Formula  Space group  System  Method  Energy of chlorine adsorption with the regularized-restored SCAN (r²SCAN) functional [eV]
ZrCu2P2(10-11) surface  P-3m1  slab: large  DFT (r2SCAN)  -1.21
BaCu2As2  I4/mmm  (001) surface, slab: large  DFT (r2SCAN)  -1.96
MnCoAl5(010) surface  Cmcm  slab: large  DFT (r2SCAN)  -2.25
HfTi2N3(103) surface  Immm  -  DFT (r2SCAN)  -2.537